Crystal, Space group, Theory, Result
SrAgPO₄, #82, AM05, theoretical minimum direct energy gap 2.780 eV
Pt₂Ge₃SeTe₄, #44, PBEsol, bulk modulus 81 GPa